Simulation summary

We ran r2SCAN+rVV10 on S substituting for Cl (site 1 of 2) in Rb4Cl3Br [I4/mmm] (1 in 15) and found that its total magnetization of the cell is 1 μ_B and its highest spin moment of any atom is 0.856 μ_B. We ran LDA on a neutral native silver interstitial in KAgRuCl$_6$ [P312, no. 149] (27-atom cell) and found that its total magnetization of the cell is 5 μ_B and its highest spin moment of any atom is 0.994 μ_B. We ran PBEsol on zinc substituting for cobalt in CoAsO$_4$ [Pnc2, no. 30] (1 in 4) and found that its total magnetization of the cell is 1 μ_B and its highest spin moment of any atom is 0.254 μ_B. We ran SCAN+rVV10 on bismuth substituting for titanium (site 2 of 2) in HfTi$_2$SiO$_8$ [Cmm2, no. 35] (1 in 4) (remark: doubtful) and found that its total magnetization of the cell is 0.500 μ_B and its highest spin moment of any atom is 0.118 μ_B. When neutral hydrogen at an interstitial site in BaCoO$_2$ [P3$_1$21, no. 152] (36-atom cell) is calculated with vdW-DF2, the total magnetization of the cell is 26 μ_B and the highest spin moment of any atom is 2.497 μ_B. We ran r2SCAN+rVV10 on a neutral manganese-on-nickel antisite in Mn$_5$FeNi$_4$ [P4/m, no. 83] (30-atom cell) and found that its total magnetization of the cell is 75.95 μ_B and its highest spin moment of any atom is 3.753 μ_B. When mercury substituting for gallium in delafossite copper(I) gallium oxide (14.3% Hg) is calculated with PBEsol, the total magnetization of the cell is 1 μ_B and the highest spin moment of any atom is 0.110 μ_B. When a neutral vacant nitrogen site (next to 3 Al and 1 In) in ScInAl$_2$N$_4$ [P3m1, no. 156] (32-atom cell) is calculated with PBEsol (remark: doubtful), the total magnetization of the cell is 0.191 μ_B and the highest spin moment of any atom is 0.010 μ_B. We ran TASK on a neutral vacant hydrogen site in HgC$_4$N$_2$H$_4$Br$_2$ [C2/m, no. 12] (26-atom cell) and found that its total magnetization of the cell is 0.998 μ_B and its highest spin moment of any atom is 0.480 μ_B. When osmium substituting for iron in HfCrFeAl [F$\bar{4}$3m, no. 216] (1 in 8) is calculated with PBEsol, the total magnetization of the cell is 24 μ_B and the highest spin moment of any atom is 2.586 μ_B. When a neutral S vacancy (2-fold site) in MnBi2GeS6 [R3] (30-atom cell) is calculated with r2SCAN (remark: not the ground state; doubtful: the cells may differ in a second way, such as a distortion that only some of them made, so their differences needn't come from the stated change), the total magnetization of the cell is 13 μ_B and the highest spin moment of any atom is 4.289 μ_B. When sulfur substituting for bromine in Tl$_2$ZrCl$_4$Br$_2$ [C2/m, no. 12] (1 in 8) is calculated with LDA, the total magnetization of the cell is 1 μ_B and the highest spin moment of any atom is 0.826 μ_B. When Bi substituting for Pb in SrPbSe2 [P4/mmm] (1 in 8) is calculated with optB86b-vdW (remark: doubtful), the total magnetization of the cell is 0.249 μ_B and the highest spin moment of any atom is 0.096 μ_B. When Pb substituting for Ga in AgCd2GaS4 [Pmn21] (1 in 4) is calculated with MVS, the total magnetization of the cell is 1.006 μ_B and the highest spin moment of any atom is 0.181 μ_B. We ran PBEsol on Al substituting for Fe in FeF2 [Pa-3] (1 in 16) and found that its total magnetization of the cell is 59 μ_B and its highest spin moment of any atom is 3.531 μ_B. We ran SOGGA on Ni substituting for Ge in beta-Ge3N4 [P63/m] (1 in 18) and found that its total magnetization of the cell is 3.936 μ_B and its highest spin moment of any atom is 1.718 μ_B. When boron substituting for silicon in CaZnSi$_2$O$_6$ clinopyroxene (1 in 8) is calculated with PBEsol, the total magnetization of the cell is 1 μ_B and the highest spin moment of any atom is 0.338 μ_B. When neutral hydrogen at an interstitial site in In$_8$Te$_2$Se$_3$S$_3$ [Pm, no. 6] (32-atom cell) is calculated with LDA (remark: doubtful: the moment doesn't fit the electron count, so bands are partly filled on this k-mesh), the total magnetization of the cell is 0.645 μ_B and the highest spin moment of any atom is 0.255 μ_B. We ran r2SCAN+D4 on bismuth substituting for zinc in wurtzite-derived zinc silicon nitride (1 in 8) and found that its total magnetization of the cell is 1 μ_B and its highest spin moment of any atom is 0.166 μ_B. When bromine substituting for sulfur in CsLiFeS$_2$ [Cmme, no. 67] (1 in 12) is calculated with HSE06, the total magnetization of the cell is 23 μ_B and the highest spin moment of any atom is 3.517 μ_B. When aluminum substituting for vanadium in kagome-staircase nickel orthovanadate (1 in 4) is calculated with SOGGA, the total magnetization of the cell is 9.999 μ_B and the highest spin moment of any atom is 1.460 μ_B. We ran PBEsol on lithium substituting for magnesium in antiperovskite MgCo$_3$C (1 in 8) (remark: doubtful) and found that its total magnetization of the cell is 8.89 μ_B. We ran HSE06 on a neutral vacant gallium site (next to 4 Au and 8 Rh) in FeRh$_4$AuGa$_2$ [P4/mmm, no. 123] (32-atom cell) (remark: doubtful) and found that its total magnetization of the cell is 22.53 μ_B. We ran PBEsol on germanium substituting for nitrogen in SiC$_2$N$_4$ [Pn$\bar{3}$m, no. 224] (1 in 16) (remark: doubtful: the cell isn't fully relaxed) and found that its total magnetization of the cell is 1 μ_B and its highest spin moment of any atom is 0.095 μ_B. When a neutral In vacancy (site 3 of 4) in ScIn4GaN6 [Cm] (36-atom cell) is calculated with PBEsol, the total magnetization of the cell is 3 μ_B and the highest spin moment of any atom is 0.600 μ_B. We ran HISS on a neutral Ar interstitial in Cs2NaVI6 [P-3m1] (30-atom cell) and found that its total magnetization of the cell is 6 μ_B and its highest spin moment of any atom is 2.069 μ_B. We ran optPBE-vdW on a neutral vacant iodine site (site 1 of 2) in NbOBrI$_2$ [C2, no. 5] (30-atom cell) and found that its total magnetization of the cell is 0.999 μ_B. When C substituting for N (next to 3 Hf and 3 V) in HfV3Ga2N2 [P3m1] (1 in 8) is calculated with PBEsol (remark: doubtful), the total magnetization of the cell is 0.836 μ_B. We ran rMS-RPBEl on titanium substituting for copper in roquesite (copper indium disulfide) (25% Ti) (remark: doubtful: the moment doesn't fit the electron count, so bands are partly filled on this k-mesh) and found that its total magnetization of the cell is 2.293 μ_B and its highest spin moment of any atom is 1.456 μ_B. When Ta substituting for V in D022 VPd3 [I4/mmm] (1 in 8) is calculated with TASK (remark: doubtful), the total magnetization of the cell is 14.11 μ_B. We ran r2SCAN+D3(BJ) on a neutral Nb vacancy (5-fold site) in ScAlNb2O8 [Cm] (36-atom cell) and found that its total magnetization of the cell is 5 μ_B and its highest spin moment of any atom is 1.413 μ_B. When lithium substituting for calcium in CaV$_2$O$_5$ [P2$_1$/m, no. 11] (1 in 4) is calculated with PBEsol (remark: doubtful: it relaxed to a cell whose proportions differ from the given one's by over 8%), the total magnetization of the cell is 0.000 μ_B and the highest spin moment of any atom is 0.672 μ_B.